Computed values

We ran r2SCAN meta-GGA on Ir (fcc) sigma-7 (321)[-111] symmetric tilt grain boundary with H solute (areal solute density 1/0.83 nm⁻²) (remark: not checked against measurements) and found that its E_seg^FS (interstitial site in bulk Ir → most stable site on either fracture surface, negative = bound) is -1.91 eV.